First-principles data

Cs2SnGe3O9 [P63/m], at 300 K by r²SCAN → frequency below which heat is carried (50%) 39 cm-1, frequency below which heat is carried (90%) 186 cm-1
rhombohedral O₁₁P₃RuSi [#167], temperature: 600 K by r²SCAN → frequency below which heat is carried (50%) 57 cm-1, frequency below which heat is carried (90%) 213 cm-1
Ti6O [P-31c], at 300 K by r²SCAN → frequency below which heat is carried (50%) 108 cm-1, frequency below which heat is carried (90%) 206 cm-1
tetragonal Al₂MnTe₄ [#121], temperature: 300 K by r2SCAN+rVV10 → frequency below which heat is carried (50%) 38 cm-1, frequency below which heat is carried (90%) 80 cm-1